First-principles data

formula; space group; system; functional; remark; result
B2 OsZr; -; r²SCAN geometry; r²SCAN; -; "ballistic-limit conductance per cross-sectional area, current crossing the (001) plane 0.370 ×10¹⁵ S/m²; ballistic-limit conductance per cross-sectional area, current crossing the (110) plane 0.380 ×10¹⁵ S/m²; ballistic-limit conductance per cross-sectional area, current crossing the (111) plane 0.386 ×10¹⁵ S/m²"
Ti6O; #162; r²SCAN geometry; r²SCAN; -; "ballistic-limit conductance per cross-sectional area, current crossing the (0001) plane 0.477 ×10¹⁵ S/m²; ballistic-limit conductance per cross-sectional area, current crossing the (10-10) plane 0.315 ×10¹⁵ S/m²; ballistic-limit conductance per cross-sectional area, current crossing the (11-20) plane 0.317 ×10¹⁵ S/m²; ballistic-limit conductance per cross-sectional area, current crossing the (10-11) plane 0.440 ×10¹⁵ S/m²"
K; Cmcm; r2SCAN structure, axes a < b < c; HSE06; in the main functional it relaxed into a higher symmetry; ballistic-limit conductance per cross-sectional area, current crossing the (111) plane 0.326 ×10¹⁵ S/m²
ScNiSn; P-62m; r2SCAN structure; r2SCAN + SOC; -; "ballistic-limit conductance per cross-sectional area, current crossing the (0001) plane 0.524 ×10¹⁵ S/m²; ballistic-limit conductance per cross-sectional area, current crossing the (10-10) plane 0.0913 ×10¹⁵ S/m²; ballistic-limit conductance per cross-sectional area, current crossing the (11-20) plane 0.0885 ×10¹⁵ S/m²; ballistic-limit conductance per cross-sectional area, current crossing the (10-11) plane 0.456 ×10¹⁵ S/m²"